compound  space group  system  method  remark  result
WC-type VN  P-6m2  face: (0 0 1)  GGA-PBEsol  -  Wulff-shape surface energy Σγ_hkl A<sub>hkl</sub>/ΣA_hkl 3.44 J m-2; degree of flatness of the equilibrium particle shape 1; elongation of the equilibrium crystal shape 1.1; Wulff crystal sphericity 0.96; energy of formation for a particle 5 nanometres in size -1.152 eV per atom; {001} Wulff area fraction 1.4 %
InLa<sub>2</sub>Si<sub>2</sub>  P4/mbm  -  r2SCAN+rVV10  -  Wulff-shape surface energy Σγ_hkl A<sub>hkl</sub>/ΣA_hkl 1.07 J m-2; surface area fraction of the dominant form on the equilibrium crystal shape 36 %; degree of flatness of the equilibrium particle shape 1; elongation of the equilibrium crystal shape 1.19; Wulff crystal sphericity 0.94; energy of formation for a particle 5 nanometres in size -0.553 eV per atom
Bi<sub>4</sub>As<sub>2</sub>Se<sub>3</sub>  P-3m1  -  r2SCAN+rVV10  -  Wulff-shape surface energy Σγ_hkl A<sub>hkl</sub>/ΣA_hkl 0.38 J m-2; surface area fraction of the dominant form on the equilibrium crystal shape 44 %; degree of flatness of the equilibrium particle shape 2.3; elongation of the equilibrium crystal shape 1; Wulff crystal sphericity 0.829; energy of formation for a particle 5 nanometres in size -0.139 eV per atom
Mo<sub>5</sub>Ta  C2/m  -  GGA-PBEsol  -  Wulff-shape surface energy Σγ_hkl A<sub>hkl</sub>/ΣA_hkl 3.25 J m-2; surface area fraction of the dominant form on the equilibrium crystal shape 19 %; degree of flatness of the equilibrium particle shape 1; elongation of the equilibrium crystal shape 1.01; Wulff crystal sphericity 0.95; energy of formation for a particle 5 nanometres in size 0.310 eV per atom
Co<sub>3</sub>Ca<sub>2</sub>O<sub>8</sub>  C2/m  -  GGA-PBEsol  -  Wulff-shape surface energy Σγ_hkl A<sub>hkl</sub>/ΣA_hkl 1.02 J m-2; surface area fraction of the dominant form on the equilibrium crystal shape 33 %; degree of flatness of the equilibrium particle shape 1.05; elongation of the equilibrium crystal shape 1.19; Wulff crystal sphericity 0.92; energy of formation for a particle 5 nanometres in size -1.625 eV per atom
La2Pd4Zn5  Fmmm  -  r²SCAN  -  Wulff-shape surface energy Σγ_hkl A<sub>hkl</sub>/ΣA_hkl 1.17 J m-2; surface area fraction of the dominant form on the equilibrium crystal shape 29 %; degree of flatness of the equilibrium particle shape 1.06; elongation of the equilibrium crystal shape 1.06; Wulff crystal sphericity 0.96; energy of formation for a particle 5 nanometres in size -0.481 eV per atom
WNb<sub>6</sub>Ta<sub>2</sub>  I4/mmm  -  r²SCAN  -  Wulff-shape surface energy Σγ_hkl A<sub>hkl</sub>/ΣA_hkl 2.49 J m-2; surface area fraction of the dominant form on the equilibrium crystal shape 28 %; degree of flatness of the equilibrium particle shape 1.05; elongation of the equilibrium crystal shape 1; Wulff crystal sphericity 0.95; energy of formation for a particle 5 nanometres in size 0.326 eV per atom
Ti10Ge3Si3  P-62m  -  r²SCAN  -  Wulff-shape surface energy Σγ_hkl A<sub>hkl</sub>/ΣA_hkl 2.134 J m-2; surface area fraction of the dominant form on the equilibrium crystal shape 35 %; degree of flatness of the equilibrium particle shape 1.14; elongation of the equilibrium crystal shape 1; Wulff crystal sphericity 0.96; energy of formation for a particle 5 nanometres in size -0.512 eV per atom
Zr<sub>2</sub>GeTe  P6<sub>3</sub>/mmc  -  r2SCAN+rVV10  with most of the surface rearranged  Wulff-shape surface energy Σγ_hkl A<sub>hkl</sub>/ΣA_hkl 1.06 J m-2; surface area fraction of the dominant form on the equilibrium crystal shape 52 %; degree of flatness of the equilibrium particle shape 1; elongation of the equilibrium crystal shape 1.07; Wulff crystal sphericity 0.94; energy of formation for a particle 5 nanometres in size -0.594 eV per atom
Rh<sub>4</sub>Mo<sub>3</sub>  P2<sub>1</sub>/m  -  r²SCAN  -  Wulff-shape surface energy Σγ_hkl A<sub>hkl</sub>/ΣA_hkl 2.72 J m-2; degree of flatness of the equilibrium particle shape 1.04; elongation of the equilibrium crystal shape 1.01; Wulff crystal sphericity 0.95; energy of formation for a particle 5 nanometres in size 0.108 eV per atom
ScZrSn  P63/mmc  -  r²SCAN  -  Wulff-shape surface energy Σγ_hkl A<sub>hkl</sub>/ΣA_hkl 1.31 J m-2; surface area fraction of the dominant form on the equilibrium crystal shape 43 %; degree of flatness of the equilibrium particle shape 1; elongation of the equilibrium crystal shape 1.03; Wulff crystal sphericity 0.94; energy of formation for a particle 5 nanometres in size -0.353 eV per atom
Ti2Ag  I4/mmm  face: (0 0 1)  r²SCAN  -  Wulff-shape surface energy Σγ_hkl A<sub>hkl</sub>/ΣA_hkl 1.85 J m-2; surface area fraction of the dominant form on the equilibrium crystal shape 28 %; degree of flatness of the equilibrium particle shape 1.32; elongation of the equilibrium crystal shape 1; Wulff crystal sphericity 0.95; energy of formation for a particle 5 nanometres in size 0.205 eV per atom
La<sub>3</sub>B<sub>2</sub>N<sub>4</sub>  Immm  -  r2SCAN+rVV10  -  Wulff-shape surface energy Σγ_hkl A<sub>hkl</sub>/ΣA_hkl 1.43 J m-2; surface area fraction of the dominant form on the equilibrium crystal shape 40 %; degree of flatness of the equilibrium particle shape 1.06; elongation of the equilibrium crystal shape 1.2; Wulff crystal sphericity 0.93; energy of formation for a particle 5 nanometres in size -1.412 eV per atom
V7In  I4/mmm  face: (0 0 1)  GGA-PBEsol  -  Wulff-shape surface energy Σγ_hkl A<sub>hkl</sub>/ΣA_hkl 2.33 J m-2; surface area fraction of the dominant form on the equilibrium crystal shape 22 %; degree of flatness of the equilibrium particle shape 1.12; elongation of the equilibrium crystal shape 1; Wulff crystal sphericity 0.96; energy of formation for a particle 5 nanometres in size 0.311 eV per atom
MnTl<sub>2</sub>GeTe<sub>4</sub>  I-42m  face: (1 1 2)  r2SCAN+rVV10  -  Wulff-shape surface energy Σγ_hkl A<sub>hkl</sub>/ΣA_hkl 0.37 J m-2; surface area fraction of the dominant form on the equilibrium crystal shape 33 %; degree of flatness of the equilibrium particle shape 1; elongation of the equilibrium crystal shape 1.81; Wulff crystal sphericity 0.92; energy of formation for a particle 5 nanometres in size -0.243 eV per atom
Ga<sub>2</sub>FeMn<sub>3</sub>  Cm  -  r²SCAN  -  Wulff-shape surface energy Σγ_hkl A<sub>hkl</sub>/ΣA_hkl 1.415 J m-2; degree of flatness of the equilibrium particle shape 1.01; elongation of the equilibrium crystal shape 1.05; Wulff crystal sphericity 0.91; energy of formation for a particle 5 nanometres in size 0.027 eV per atom